{"formula": "amorphous phase of InGaZnO4 (270 K/ps quench)", "case": "O atom (bonded to 1 In and 2 Ga at 1.82 to 2.31 Å), undefected host, quenched structure no. 5", "xc": "HSE06 on r2SCAN geometries", "remark": "such values missed their lab check; a learned potential made the glass", "¹⁷O QCC (C_Q) [MHz]": -4.24}
{"formula": "amorphous In-Zn oxide (In:Zn = 1:3)", "case": "O atom (bonded to 2 In and 1 Zn; 3.23 Å from the defect) at an O vacancy (charge 0; the missing O was bonded to 2 In and 2 Zn; nearest metals Zn at 1.6 Å, Zn at 1.8 Å, In at 1.9 Å, In at 2.8 Å and Zn at 2.9 Å)", "xc": "HSE06 on r2SCAN geometries", "remark": "such values missed their lab check; a learned potential made the glass", "¹⁷O QCC (C_Q) [MHz]": -3.30}